gas-phase dissociative ionization e⁻ + HfMe(NMe2) → Hf(NMe2) + CH3⁺ + 2 e⁻ by ωB97M-V//ωB97X-D3(BJ) (remark: not checked against measurements; the spin-orbit correction may lower a closed shell slightly too much) => thermochemical reaction threshold ΔE(0 K) 12.76 eV
unsupported w-ZnO(10$\bar{1}$0) film (P6_3mc, 6 cation layers), under -2% biaxial strain, clean surfaces by r2SCAN+rVV10 (remark: not checked against measurements) => average bond length d$_{avg}$ of surface O coordinated to 3 metal atoms 1.89 Å, Bader partial charge averaged over surface oxygen atoms bridging 3 cations -1.21 e, average bond length d$_{avg}$ of surface O coordinated to 4 metal atoms 1.94 Å, Bader partial charge averaged over surface oxygen atoms bridging 4 cations -1.25 e
ordered Hf$_{0.5}$Zr$_{0.5}$O$_2$ [Pc, No. 7], (Al$_{Hf}$–F$_{O}$) defect complex, ordered alloy, ground-state structure in each charge state by HSE (remark: not checked against measurements) => charge-state transition level (2−/−) referenced to the VBM 5.47 eV, ∂(ε(-1/-2) − E$_{VBM}$)/∂P 16 meV/GPa, linear pressure coefficient of E$_{CBM}$ − ε(-1/-2) -5 meV/GPa
gaseous GaEtCl2⁻, doublet, anion of: dichloro(ethyl)gallium by ωB97X-D3(BJ) => zero-point energy 1.817 eV